Computed values

Formula & System & Functional & Remark & Result \\
\hline
Y-doped m-Hf$_{0.5}$Zr$_{0.5}$O$_{2}$ (P21/c), 6.25 cat% Y, with 1.56% compensating O vacancies & clamped to the polar phase's (001) plane at +3% biaxial strain, in its own lowest orientation, one quasi-random Hf15Zr15Y2O63 cell & r2SCAN+rVV10 & - & mean Bader charge of Y 2.25 e; mean Bader charge of Hf 2.72 e; mean Bader charge of Zr 2.68 e; mean Bader charge of O -1.36 e \\
tetragonal P42/nmc phase of HfO$_{2}$ with Y (6.25% of cation sites) and Si (3.12% of cation sites), charge-balanced by vacancies on 1.56% of the O sublattice & stress-free, one quasi-random Hf29Y2SiO63 cell & r2SCAN+rVV10 & - & mean Bader charge of Y 2.27 e; mean Bader charge of Hf 2.74 e; mean Bader charge of Si 3.30 e; mean Bader charge of O -1.38 e \\
dual cation-doped m-Hf$_{0.5}$Zr$_{0.5}$O$_{2}$ (P21/c) with Y on 6.25% and Sc on 6.25% of cation sites and charge-compensating vacancies on 3.12% of O sites & stress-free, one quasi-random Hf14Zr14Y2Sc2O62 cell & r2SCAN+rVV10 & - & mean Bader charge of Y 2.24 e; mean Bader charge of Hf 2.71 e; mean Bader charge of Zr 2.67 e; mean Bader charge of Sc 2.12 e; mean Bader charge of O -1.36 e \\
antipolar orthorhombic (Pbca) HfO$_{2}$ co-doped with 12.5 cat.% Y and 12.5 cat.% Nb & stress-free, one quasi-random Hf24Y4Nb4O64 cell & r2SCAN+rVV10 & - & mean Bader charge of Y 2.24 e; mean Bader charge of Hf 2.73 e; mean Bader charge of Nb 2.88 e; mean Bader charge of O -1.34 e \\
t-HfO$_{2}$:Y (P42/nmc) with 6.25% Y on the cation sublattice and 1.56% charge-compensating V_O on the O sublattice & clamped to the polar phase's (001) plane at -2% biaxial strain, in its own lowest orientation, one quasi-random Hf30Y2O63 cell & r2SCAN+rVV10 & - & mean Bader charge of Y 2.26 e; mean Bader charge of Hf 2.73 e; mean Bader charge of O -1.37 e \\
antipolar orthorhombic Pbca ZrO$_{2}$ with an yttrium cation fraction of 12.5% and a compensating oxygen-vacancy concentration of 3.12% of O sites & stress-free, one quasi-random Zr28Y4O62 cell & r2SCAN+rVV10 & - & mean Bader charge of Y 2.25 e; mean Bader charge of Zr 2.68 e; mean Bader charge of O -1.36 e \\
Y-doped polar orthorhombic ZrO$_{2}$ (Pca2₁) with Y on 6.25% of cation sites and charge-compensating vacancies on 1.56% of O sites & clamped to the polar phase's (111) plane at -3% biaxial strain, in its own lowest orientation, one quasi-random Zr30Y2O63 cell & r2SCAN+rVV10 & - & mean Bader charge of Y 2.23 e; mean Bader charge of Zr 2.68 e; mean Bader charge of O -1.35 e \\
polar orthorhombic (Pca21) Hf0.5Zr0.5O2 with Y on 6.25% of the cation sites and Ta on 6.25% of the cation sites & stress-free, one quasi-random Hf14Zr14Y2Ta2O64 cell & r2SCAN+rVV10 & - & mean Bader charge of Y 2.25 e; mean Bader charge of Hf 2.73 e; mean Bader charge of Zr 2.69 e; mean Bader charge of Ta 3.04 e; mean Bader charge of O -1.35 e \\
cation-anion co-doped HfO$_{2}$ (Y on 12.5% of metal sites, F on 6.25% of anion sites) in the antipolar orthorhombic Pbca phase & stress-free, one quasi-random Hf28Y4O60F4 cell & r2SCAN+rVV10 & - & mean Bader charge of Y 2.26 e; mean Bader charge of Hf 2.73 e; mean Bader charge of O -1.37 e; mean Bader charge of F -0.82 e \\
ZrO$_{2}$:(Y,Mo) in the polar Pca2₁ phase, on 12.5% and 6.25% of cation sites respectively & stress-free, one quasi-random Zr26Y4Mo2O64 cell & r2SCAN+rVV10 & - & mean Bader charge of Y 2.25 e; mean Bader charge of Zr 2.69 e; mean Bader charge of Mo 2.84 e; mean Bader charge of O -1.32 e \\
non-polar orthorhombic (Pbcn) HfO2 with Y on 3.12% of the cation sites and F on 1.56% of the anion sites & stress-free, one quasi-random Hf31YO63F cell & r2SCAN+rVV10 & - & mean Bader charge of Y 2.28 e; mean Bader charge of Hf 2.74 e; mean Bader charge of O -1.37 e; mean Bader charge of F -0.82 e \\
polar orthorhombic (Pca21) HfO2 with Y on 3.12% of the cation sites, Gd on 3.12% of the cation sites and compensating vacancies on 1.56% of the O sites & stress-free, one quasi-random Hf30YGdO63 cell & r2SCAN+rVV10 & - & mean Bader charge of Y 2.25 e; mean Bader charge of Hf 2.73 e; mean Bader charge of Gd 2.18 e; mean Bader charge of O -1.37 e \\
t-Hf$_{0.25}$Zr$_{0.75}$O$_{2}$:Y (P42/nmc) with 12.5% Y on the cation sublattice and 3.12% charge-compensating V_O on the O sublattice & stress-free, one quasi-random Zr21Hf7Y4O62 cell & r2SCAN+rVV10 & the tetragonal cell is distorted, and is tetragonal only on average & mean Bader charge of Y 2.26 e; mean Bader charge of Zr 2.69 e; mean Bader charge of Hf 2.73 e; mean Bader charge of O -1.37 e \\
non-polar orthorhombic (Pbcn) HfO2 with Y on 6.25% of the cation sites, Sc on 6.25% of the cation sites and compensating vacancies on 3.12% of the O sites & stress-free, one quasi-random Hf28Y2Sc2O62 cell & r2SCAN+rVV10 & - & mean Bader charge of Y 2.26 e; mean Bader charge of Hf 2.73 e; mean Bader charge of Sc 2.11 e; mean Bader charge of O -1.37 e \\
tetragonal (P42/nmc) Hf0.5Zr0.5O2 with Y on 6.25% of the cation sites, compensating vacancies on 1.56% of the O sites and uncompensated vacancies on 1.56% of the O sites & stress-free, one quasi-random Hf15Zr15Y2O62 cell & r2SCAN+rVV10 & - & mean Bader charge of Y 2.26 e; mean Bader charge of Hf 2.73 e; mean Bader charge of Zr 2.62 e; mean Bader charge of O -1.37 e \\
Y-doped m-Hf$_{0.5}$Zr$_{0.5}$O$_{2}$ (P21/c), 12.5 cat% Y, with 3.12% compensating O vacancies & clamped to the polar phase's (111) plane at +2% biaxial strain, in its own lowest orientation, one quasi-random Hf14Zr14Y4O62 cell & r2SCAN+rVV10 & - & mean Bader charge of Y 2.24 e; mean Bader charge of Hf 2.71 e; mean Bader charge of Zr 2.67 e; mean Bader charge of O -1.36 e \\